1. a free-standing (100) film of 4 cation layers cut from cubic (Fm-3m) HfO2, bare: PBEsol on r2SCAN+rVV10 geometries (remark: not checked against measurements; the film left that phase as it relaxed, and what it became depends on the search) surface excess energy per unit area relative to the parent crystal, averaged over both sides 1.167 J/m^2, energy with respect to the bulk monoclinic (P21/c) phase 665.8 meV per cation, vacuum-level difference ΔE_vac between the two sides (absolute value) 0.00 eV
2. bare AlN(10-10), surface N atom (bonded to H and 3 Al; level with the adsorbate-free surface's top heavy atom) beside reacted acetic acid (split into C2H3O2 (on Al) and H (on N)), coverage 1.08 per nm²: r2SCAN on r2SCAN+rVV10 geometries (remark: other products may be lower) ground-state QTAIM charge of N -2.02 e, final-state Bader charge of N, including the core-hole charge -1.59 e
3. O-transfer step from adsorbed CHCHO to the Co(0001) surface, CHCHO* → C2H2* + O*: harmonic transition-state theory on optB88-vdW//rev-vdW-DF2 (remark: the same calculation in rev-vdW-DF2 missed its lab check on barriers) log10 k_fwd (s⁻¹) at 200 °C 5.7, log10 k_fwd (s⁻¹) at 300 °C 7.0, log10 k_fwd (s⁻¹) at 400 °C 8.0, log₁₀(k_−1/s⁻¹), reverse step, per site with θ = 1 for each reacting adsorbate, T = 300 °C -1.8
4. *CH2 → *CH + *H on the Co/Si-terminated CoSi(100) facet: rev-vdW-DF2 (remark: this method missed its lab check) activation energy from the adsorbed reactant 0.61 eV
5. gas-phase reaction Ru(triaz)3 → Ru(triaz)2 + triaz, triaz: 1,3-diisopropyltriazenido: a collision-limit estimate on ωB97M(2)//PBE0-D3(BJ) (remark: not checked against measurements) maximum possible log10 k∞ at 200 °C, k∞ in s⁻¹ -14.5, maximum possible log10 k∞ at 300 °C, k∞ in s⁻¹ -8.0, maximum possible log10 k∞ at 400 °C, k∞ in s⁻¹ -3.4
6. Cl-covered Si(100)-p(2×1) with all dimers doubly occupied (one Cl per dimer Si), surface Si atom (bonded to Cl and 2 Si, and to O of the adsorbate; 1.9 Å below the adsorbate-free surface's top heavy atom; one of 2 alike) beside reacted H2O2 (split into H2O (with no bond to the surface) and O (on Si)), at a coverage of 0.85/nm²: r2SCAN+rVV10 (remark: other products may be lower) Si–Cl bond length 2.03 Å, shortest Si–Si bond length 2.34 Å, longest Si–Si bond 2.35 Å, d(Si–O_ads) 1.63 Å
7. the reaction HCl* → Cl* + H* on Ir(111) precovered with 6.8 Cl per nm², 1.03 nm² cell: rev-vdW-DF2 (remark: this method missed its lab check on clean surfaces' barriers; an adsorbed state may be short-lived) activation energy from the adsorbed reactant 0.06 eV
8. the reaction HCl* → Cl* + H* on Ni/Si-terminated NiSi(111) precovered with 3.5 Cl per nm², 1.16 nm² cell: harmonic transition-state theory on RPBE//rev-vdW-DF2 base-10 logarithm of the reaction probability per incident gas molecule at 300 °C, if not blocked by the layer -7.3
9. the gas-phase dissociation CHFI⁺ → CFI⁺ + H: ωB97M-V//ωB97X-D3(BJ) (remark: not checked against measurements) dissociation energy at 0 K 4.59 eV
10. H-passivated Ge(110), reaction H* + H* → H2(g) (recombinative desorption) at two top atoms that surface each other across a trough (Ge-H and Sn-H), slab model with a 1.36 nm² lateral cell: transition-state theory on r2SCAN+rVV10 (remark: this method missed its lab check on barriers) log10 of the rate coefficient for crossing the barrier, in s⁻¹, at 300 °C 2.3, log10 of the rate coefficient for crossing the barrier, in s⁻¹, at 400 °C 4.1, log10 of the rate coefficient for crossing the barrier, in s⁻¹, at 500 °C 5.5
11. Mo(110), with half a layer of O in threefold hollows (2×1), recoil ejection of Mo from the surface, kick along the outward normal to the Mo atom, which has 10 Mo-Mo and 1 Mo-O bonds to the surface and lies 1.20 Å below the highest atom, 1.12 nm² cell at 0 K: r2SCAN molecular dynamics (remark: this method missed its lab check on differences between elements' cohesive energies; it probably has to squeeze past another atom; from the kinematics of one elastic head-on hit from behind, so not a sputtering threshold) lowest helium ion kinetic energy that can impart the threshold recoil 58.6 eV, lowest neon ion kinetic energy that can impart the threshold recoil 15.7 eV, lowest argon ion kinetic energy that can impart the threshold recoil 10.8 eV, lowest krypton ion kinetic energy that can impart the threshold recoil 9.05 eV, lowest xenon ion kinetic energy that can impart the threshold recoil 9.23 eV, threshold incident electron energy Eth for knock-on ejection 304 keV
12. free-standing (101) slab of tetragonal (P42/nmc) Hf0.5Zr0.5O2 with 6 cation layers, indexed on a 3.6 × 3.6 × 5.2 Å cell, Hf and Zr in alternate planes, bare, doped with 1 Sr for Hf and 1 O vacancy per 45 Å² cell, dopants in the second cation layer: one-shot HSE06 on r2SCAN+rVV10 orbitals and geometries (remark: not checked against measurements; the doped film is only metastable; the k-mesh can miss a band edge) E_vac − E_VBM at the surface closest to the dopants 6.93 eV, far-side ionization potential (IP) 7.89 eV, electron affinity Eea of the film face nearer the dopant atoms 1.53 eV, EA (far face) 2.49 eV, calculated band gap Eg (counting any surface states) 5.4 eV